Simulation summary

| crystal | symmetry | case | theory | remark | result |
|---|---|---|---|---|---|
| Hf₃Si₂ | P4/mbm | Sb substituting for Si, 1 in 12 | r2SCAN+SOC | doubtful: it includes the strain energy of another functional's geometry | substitution energy 1.08 eV |
| Tl3In2I5 | C2/m | - | LDA | - | calculated band gap 1.62 eV |
| BaPtZn₄ | Pmma | neutral vacancy on the Ba sublattice, 24-atom cell | PBEsol | - | density of states within about 0.4 eV of the Fermi level 0.465 states/eV per atom |
| InSb-IV | Cmcm | Y substituting for In (site 1 of 2), 1 in 12 | r2SCAN | doubtful: it includes the strain energy of another functional's geometry | substitution energy -1.95 eV |
| CuPt₅W₄ | P4/mmm | (101) face, 10.8 Å film | r2SCAN | - | density of states within about 0.2 eV of the Fermi level 0.677 states/eV per atom |
| Al₆As₅P | C2 | - | MACE-MPA-0 (machine-learned potential) | - | elastic Debye temperature 385.1 K |
| Al₃GaIn₂P₆ | P3m1 | - | MGGAC | - | calculated widest gap near the Fermi level 2.051 eV; calculated gap between filled and empty levels 2.051 eV |
| IS₂SbSr | P2₁/m | (010) face, 7.9 Å film | r2SCAN | - | ionization potential 5.17 eV |
| GaPtTi | P6₃/mmc | (11-20) face, 6.5 Å film | r2SCAN | - | work function 4.82 eV |
| BaF₆RbRh | F-43m | Cs substituting for Rb, 1 in 4 | r2SCAN | - | lattice constant a 8.302 Å; mean distance from the doped site to its 12 nearest neighbours 2.995 Å; change in volume per atom 1.773 % |
| ordered In₀.₅Al₀.₅Se | C2/c | (001) face, 9.8 Å film | TASK | - | ionization potential 5.25 eV |
| Se₄Zr₃ | - | thin film exposing the (001) face, about 12 Å thick, with Te for the outermost Se | PBEsol | - | work function 4.62 eV |
| La₂Sb | P4/nmm | (101) face, 16.4 Å film | r2SCAN | - | work function 2.50 eV |
| In2Ga2Se5Te | P1 | neutral Se vacancy (site 1 of 5), 30-atom cell, from the pure elements | HSE06+D3(BJ) | doubtful: it includes the strain energy of another functional's geometry | formation energy 1.32 eV |
| AsCsK₂O₄ | I-42m | (100) face, 9.6 Å film | PBEsol | - | calculated smallest direct gap 3.065 eV |
| AgAlAu₂ | P4/mmm | (110) face, 6.6 Å film | LDA (VWN) | doubtful: it includes the strain energy of another functional's geometry | surface energy 1.18 J/m² |
| orthorhombic S₂Si | Ibam | Se substituting for Si, 1 in 12 | LDA | doubtful: it includes the strain energy of another functional's geometry | substitution energy 3.55 eV |
| AgAl5 | P4/mmm | Sn substituting for Al (site 1 of 3), 1 in 20 | LDA | doubtful: it includes the strain energy of another functional's geometry | substitution energy 0.70 eV |
| CaGeLi₂ | Fm-3m | Cd substituting for Li, 1 in 32 | vdW-DF-cx | doubtful: it includes the strain energy of another functional's geometry | substitution energy 0.98 eV |
| S₇SeSn₂Ta₂ | P3m1 | P substituting for S (site 1 of 7), 1 in 28 | rVV10 | - | substitution energy 1.83 eV |
| AgAsBaTe₃ | P2₁/m | - | HSE06 | - | volume 31.3 Å³ per atom |
| Zr5P2Se4 | C2/m | Hf substituting for Zr (site 1 of 3), 1 in 15 | r2SCAN+D3(BJ) | - | density of states within about 0.4 eV of the Fermi level 0.322 states/eV per atom |
| CrN₄NbTi₂ | P2/m | - | PBEsol+DMFT | - | largest lasting moment of a d shell in the paramagnet 1.784 μB; largest instantaneous moment of a d shell 2.386 μB |
| Pt₃S₂Se₈Ta₂ | C2/m | - | r2SCAN+D3(BJ) | - | formation energy -0.62 eV per atom |
| Al₂CoHf | Cmcm | - | HSE06 | - | calculated band gap 0.00 eV |
| V5W4 | I4/mmm | Ti substituting for V (8-fold site), 1 in 15 | r2SCAN | - | lattice constant a 9.206 Å; lattice constant c 3.082 Å; mean distance from the doped site to its 8 nearest neighbours 2.691 Å; change in volume per atom 0.831 % |
| Ir4Co | R-3m | (0001) surface, 10.8 Å film | PBEsol | - | net magnetic moment 0.33 μB per atom |
| AgCu | P4mm | - | r2SCAN+SOC | - | density of states within about 0.4 eV of the Fermi level 0.274 states/eV per atom |
| Al₃Sc₂Zn | R-3m | - | PBEsol | - | volume 17.3 Å³ per atom |
| Co₄IrRu | Amm2 | (010) face, 6.5 Å film | PBEsol | - | density of states within about 0.2 eV of the Fermi level 1.328 states/eV per atom; spin polarisation near the Fermi level -35.94 %; largest spin moment on one atom 1.900 μB |
| cubic RbPbBr3 | Pm-3m | - | SCAN | - | calculated band gap 1.98 eV |
| La4InCl5 | P-1 | neutral Cl interstitial, 30-atom cell | SG4 | - | density of states within about 0.4 eV of the Fermi level 0.509 states/eV per atom |